Computed values

| formula | symmetry | case | theory | surface energy [J/m²] |
|---|---|---|---|---|
| (10-10) hcp elemental ruthenium surface | P63/mmc, no. 194 | 9.4 Å thick layer | MACE-MPA-0 (machine-learned potential) | 2.86 |